Task: estimate the PBEsol on HSE06 geometries result for Be on Si's site in 3C-SiC (space group F-43m) (3C polytype, charge 0, spin 1, about C2v symmetry) (remark: such values missed their lab check; not corrected for spin contamination).
Answer: electron spin dipole-dipole part of the fine-structure parameter D 1374 MHz and magnitude of the zero-field splitting parameter E (spin-spin contribution only) 309 MHz